Crystal, Space group, System, Theory, Remark, Result
RhV₃Hf₂, R3̄m, -, HSE06 hybrid DFT, -, density of electronic states g(E) within roughly 0.2 eV on either side of the Fermi level 0.289 states/eV per atom
HfLa₂BaO₆, R3, -, GGA-PBEsol, -, B0 106 GPa
wolframite-type NiMoO4, P2/c, -1% biaxial strain in the (010) plane, r2SCAN meta-GGA, not the ground state, mean atomic volume 10.4 Å^3/atom
glaserite-type V₂ScK₃O₈, -, -, GGA-PBEsol, -, lowest zone-centre optic mode frequency (negative when imaginary) 41.22 cm-1
Sn₂Zr₃Sc, P4̄m2, -, GGA-PBEsol, -, density of electronic states g(E) within roughly 0.2 eV on either side of the Fermi level 0.905 states/eV per atom; Voigt–Reuss–Hill shear modulus 38.66 GPa; Young's modulus (Voigt–Reuss–Hill average) 102.9 GPa; stiffness matrix element C11 121.4 GPa; stiffness matrix element C12 89.70 GPa; stiffness matrix element C13 73.76 GPa
Cs3RbAu2P2, Pm, -, rev-vdW-DF2, -, mean atomic volume 34.4 Å^3/atom
MoN₂, P6̄m2, (0001) in-plane biaxial strain of -1%, rVV10, -, total energy per atom referenced to zero strain 3.883 meV per atom; mean in-plane stress σ∥ (positive = tensile) -6.203 GPa
AlGa₂SbAs₂, Cm, -, AFQMC, -, atomisation energy per atom 3.444 eV/atom